First-principles data

| Formula | Symmetry | Case | Functional | Remark | Result | measured |
|---|---|---|---|---|---|---|
| alpha-Al$_2$O$_3$ | - | (0001) slab, 6.6 Å film | PBE0@PBE | - | calculated direct band gap 7.344 eV | bulk Al2O3 (sapphire, R-3c): band gap 9.0 eV |
| monoclinic OsSbSe | P2$_1$/c | (010) slab, 9.5 Å film | DFT (PBEsol) | - | surface energy per unit area 1.3 J m-2 | - |
| orthorhombic Cs$_3$Rb$_2$Ca$_2$As$_3$ | Imm2 | - | DFT (PBE) | - | shear sound speed (polycrystalline) 1.647 km/s; Debye temperature from elastic constants 160.2 K | - |
| trigonal Sn$_3$Bi$_2$ | P-3m1 | (0001) slab, 14.0 Å film | DFT (PBE) | doubtful: the k-mesh, or the interpolation on it, may be too coarse | near-Fermi-level density of states (DOS, window half-width ≈ 0.2 eV) 0.499 states/eV per atom | - |
| orthorhombic Nb$_2$S$_5$ | Pmmn | (010) slab, 7.5 Å film | r2SCAN meta-GGA | doubtful: it includes the strain energy of another functional's geometry | surface energy per unit area 0.4 J m-2 | - |
| orthorhombic MnSiO$_4$ | Cmmm | neutral vacancy on the Mn sublattice (VMn), 36-atom cell | DFT (PBE) | - | average displacement of first-nearest-neighbor atoms away from the defect site 0.085 Å; maximum host-atom displacement 0.167 Å | - |
| orthorhombic LiCl | Immm | Cl-site S (SCl), under +1.6% of biaxial strain in the (110) plane, 1 in 16 | PBE0@PBE | - | calculated width of the largest electronic gap close to E$_F$ 4.930 eV; calculated gap between the highest occupied and lowest unoccupied levels 2.388 eV; net magnetic moment of the simulation cell (spin only) 1 Bohr magnetons; highest spin moment of any atom 0.406 Bohr magnetons | undoped LiCl (NaCl structure, Fm-3m): band gap 9.3 eV |
| trigonal ordered PtSe$_{1.5}$Te$_{0.5}$ | P3m1 | - | PET-OMat-S (machine-learned potential) | doubtful: it includes the strain energy of another functional's geometry | formation enthalpy -0.4 eV per atom | - |
| monoclinic BiSb$_3$Te$_6$ | Pm | - | PBE+D3(BJ) | - | average volume per atom 32 Å3/atom | - |
| awaruite (Ni$_3$Fe) | - | - | EAM (force field) | - | Hill-averaged shear modulus G$_H$ 69.88 GPa; isotropic Young's modulus in the Voigt–Reuss–Hill (VRH) scheme 182.9 GPa; C$_{11}$ 202.0 GPa; C$_{12}$ 137.7 GPa; C$_{44}$ 116.8 GPa; Poisson's ratio (Hill) 0.308 | C11 246 GPa (298 K), C12 148 GPa (298 K), C44 124 GPa (298 K) |
| tetragonal Th$_2$O$_2$SeS | P4mm | - | DFT (PBEsol) | - | average volume per atom 18 Å3/atom | - |
| tsumoite (BiTe) | - | - | DFT-LDA | - | calculated gap between the highest occupied and lowest unoccupied levels 0.040 eV | - |